## Fe11O12 (space group No. 2)
r²SCAN+U, by a search for non-collinear orders results
net moment with spins free to turn: 0.00 μB per formula unit

## MnFe3O5 (space group Cmcm)
r²SCAN+U, by a search for non-collinear orders results
net moment with spins free to turn: 0.35 μB per formula unit

## MgFe3O5 (space group No. 63)
r²SCAN+U, by a search for non-collinear orders results
net moment with spins free to turn: 0.00 μB per formula unit

## Ca3Mo2O7 (space group No. 9)
r²SCAN+U, by a search for non-collinear orders results
net moment with spins free to turn: 0.00 μB per formula unit